Calculated properties

When YCO in C2/m, #12 is calculated with r2SCAN (remark: without LO-TO splitting), the maximum zone-center phonon frequency (no LO-TO splitting) is 1943 cm⁻¹.

When Sc$_3$Ru$_2$Au in P4/mmm, #123 is calculated with r2SCAN+rVV10, the cell volume per atom is 17.0 Å³/atom.